According to MACE-MPA-0 (machine-learned potential), H-type La2Si2O7 has an energy of formation of -3.40 eV/atom.
At the r2SCAN meta-GGA level, CuNiZr4 (P4/mcc) shows an energy of formation of -0.22 eV/atom.
At the PET-OMAD-S (machine-learned potential) level, Al2MoW (P4mm) shows an energy of formation of -0.16 eV/atom.
At the HSE06 hybrid DFT level, LaSe2 (P21/c) shows an energy of formation of -1.98 eV/atom.
According to rSCAN, SnK2I6 (P2_1/c) (remark: doubtful: it includes the strain energy of another functional's geometry) has an energy of formation of -1.14 eV/atom.
At the GGA-PBEsol level, Al2CuCo3 (P4mm) shows an energy of formation of -0.24 eV/atom.
According to HSE06 hybrid DFT, GaZr3Se (Cmcm) has an energy of formation of -0.85 eV/atom.
At the PET-OMAD-S (machine-learned potential) level, Ga3NAsSb (Cm) shows an energy of formation of -0.14 eV/atom.
At the MACE-MPA-0 (machine-learned potential) level, AuTaS3 (Cmcm) shows an energy of formation of -0.53 eV/atom.
At the PET-MAD-S 1.6 (machine-learned potential) level, Sn12Ag2SrBa (I4/mmm) shows an energy of formation of -0.09 eV/atom.
At the GGA-PBEsol level, AlZn4Ti5 (P4/mmm) shows an energy of formation of -0.26 eV/atom.
According to PET-OMat-S (machine-learned potential), Pb4BaTeS4 (Imm2) has an energy of formation of -0.80 eV/atom.
According to GGA-PBEsol, Bi2Mn2Ba (P2_1/m) (remark: not the ground state) has an energy of formation of -0.04 eV/atom.
At the GGA-PBEsol level, Al3TiRh6Ir6 (Fmm2) shows an energy of formation of -0.47 eV/atom.
At the r2SCAN meta-GGA level, Ru4Ir4Co (I4/mmm) (remark: doubtful: it includes the strain energy of another functional's geometry) shows an energy of formation of 0.04 eV/atom.
According to HSE06 hybrid DFT, Bi3Hg4K (P4/mmm) (remark: doubtful: it includes the strain energy of another functional's geometry) has an energy of formation of -0.06 eV/atom.
According to r2SCAN meta-GGA, Sn4O3Se3Te2 (Pm) (remark: doubtful: it includes the strain energy of another functional's geometry) has an energy of formation of -0.62 eV/atom.
According to MACE-MPA-0 (machine-learned potential), Sn3Ge5 (P-43m) has an energy of formation of 0.04 eV/atom.
At the MS0 level, Ga2Mg4Sr (Cmmm) (remark: doubtful: it includes the strain energy of another functional's geometry) shows an energy of formation of -0.23 eV/atom.
According to HSE06 hybrid DFT, Ca5Zn4Ge (P4/mmm) (remark: doubtful: it includes the strain energy of another functional's geometry) has an energy of formation of -0.25 eV/atom.
At the PET-OMat-S (machine-learned potential) level, Ge3SSeTe (Cm) shows an energy of formation of -0.17 eV/atom.
At the RPA@r2SCAN level, BaHBr2 (Pm) shows an energy of formation of -1.96 eV/atom.
According to HSE06 hybrid DFT, Ti2Te (I4/mmm) (remark: doubtful: it includes the strain energy of another functional's geometry) has an energy of formation of -0.47 eV/atom.
At the PET-MAD-S 1.6 (machine-learned potential) level, SrPS4 (P-1) shows an energy of formation of -1.10 eV/atom.
At the PET-OMAD-S (machine-learned potential) level, Ca3ZnIn4N4 (I4mm) shows an energy of formation of -0.34 eV/atom.
At the r2SCAN+rVV10 level, Sn2FeSrBa2O9 (P3m1) (remark: doubtful: it includes the strain energy of another functional's geometry) shows an energy of formation of -2.44 eV/atom.
According to PET-OMat-S (machine-learned potential), GaCu2Y3Mg3 (P-62m) has an energy of formation of -0.27 eV/atom.
According to GGA-PBEsol, W2Ti2C3 (C2/m) has an energy of formation of -0.61 eV/atom.
At the MS-B86bl level, SnPt3S2Se6 (Pm) (remark: doubtful: it includes the strain energy of another functional's geometry) shows an energy of formation of -0.32 eV/atom.
At the GGA-PBEsol level, W3CrB4 (Imm2) shows an energy of formation of -0.46 eV/atom.
According to PET-OMat-S (machine-learned potential), Tl5LaS4 (C2/m) has an energy of formation of -0.83 eV/atom.
According to r2SCAN meta-GGA, Ag2RhF8 (C2/m) (remark: doubtful: it relaxed to a cell whose proportions differ from the given one's by over 8%) has an energy of formation of -1.47 eV/atom.